Computed values

* CoNiCu2(110) surface in Pmmm, 8.1 Å thick film: r2SCAN electron work function 4.90 eV
* VSi2 in Fddd, (001) surface, 6.2 Å film: PBEsol electron work function 4.25 eV; vs measured: VSi2 (P6222): work function = 3.2 eV (298 K)
* MnP-type nickel monosilicide(100) surface in Pnma, 5.1 Å thick film: PBE electron work function 4.89 eV; vs measured: NiSi (Pnma): work function = 4.82 eV
* iron tetraboride (FeB4) in Pnnm, (010) facet, 10.6 Å thick film: LDA electron work function 6.00 eV
* Ti2Te2P, B-for-P substitution in a sheet, 25% B substitution: r²SCAN+rVV10 electron work function 5.13 eV
* V5S4(110) surface in I4/m, 12.5 Å thick film: r2SCAN electron work function 3.56 eV
* NaMnSb(100) surface in P4/nmm, 10.8 Å thick film: LDA (remark: not the ground state) electron work function 3.41 eV
* beta-molybdenum digermanide(101) surface, 6.2 Å thick film: PBE electron work function 4.73 eV
* TaSiC2(11-20) surface in R3m, 9.6 Å thick film: PBE electron work function 4.00 eV
* 3R-NbS2 in R3m, sheet, 4 layers: PBEsol electron work function 6.17 eV
* epsilon-Ag3Sn(100) surface, 7.2 Å thick film: PBEsol electron work function 4.52 eV
* triclinic copper(II) metavanadate(100) surface, 10.0 Å thick film: LDA electron work function 6.48 eV
* scandium monoantimonide (ScSb), (001) film, ≈12 Å thick, Sc → Y substitution at the outermost Sc sites: PW91 electron work function 4.14 eV
* gamma′-Cu3Al(100) surface, 8.5 Å thick film: PBE electron work function 4.76 eV
* TiTaAlC(11-20) surface in P6_3mc, 4.6 Å thick film: PBE electron work function 3.78 eV
* TaSTe in R3m, sheet, 2 layers: r²SCAN+rVV10 (remark: doubtful) electron work function 5.01 eV
* Au2PbP2 in Cmcm, (110) surface, 9.5 Å film: LDA electron work function 4.70 eV
* TiMoSi2(100) surface in P2_1/m, 9.7 Å thick film: vdW-DF-cx electron work function 4.08 eV
* L12 CuNi3(111) surface, 10.1 Å thick film: r2SCAN (remark: doubtful) electron work function 5.02 eV
* CrB in Cmcm, (001) surface, 5.8 Å film: PBEsol electron work function 4.86 eV; vs measured: CrB (Cmcm): work function = 3.03 eV (298 K)
* ordered NiGe0.5Si0.5(010) surface in Pmn2_1, 10.7 Å thick film: LDA electron work function 4.66 eV
* tungsten silicide (WSi2), (001) film, ≈12 Å thick, Si → Ge substitution at the outermost Si sites: PBE electron work function 4.44 eV
* FeNiB2(100) surface in I-4m2, 4.4 Å thick film: PBE electron work function 4.92 eV
* WTiC2 in R-3m, (10-10) surface, 3.5 Å film: r2SCAN electron work function 3.92 eV
* copper diselenide (CuSe2) in Pnnm, (010) facet, 12.2 Å thick film: r2SCAN electron work function 5.21 eV
* Mg2PtSi(10-10) surface in P6_3/mmc, 11.0 Å thick film: PBE electron work function 3.63 eV
* TiMo(010) surface in Cmmm, 4.6 Å thick film: LDA electron work function 5.05 eV
* titanium monosulphide (TiS) in P-6m2, (11-20) facet, 9.7 Å thick film: LDA electron work function 3.91 eV
* tellurium (Te) in Cmmm, (100) facet, 9.0 Å thick film: LDA (remark: doubtful) electron work function 4.91 eV; vs measured: Te (P3121): work function = 4.7 eV (contact potential)
* ZrCoH3 in Cmcm, (100) surface, 5.3 Å film: r²SCAN+rVV10 (remark: doubtful) electron work function 3.75 eV
* AlCu(10-10) surface in R-3m, 6.4 Å thick film: LDA electron work function 4.49 eV
* Mg2CdZnO4(11-20) surface in R-3m, 4.6 Å thick film: PBEsol electron work function 4.44 eV